Task: estimate the PBEsol result for Hf5 Ir6 Mg1 (Immm, no. 71).
Answer: formation energy from the elements -0.83 eV per atom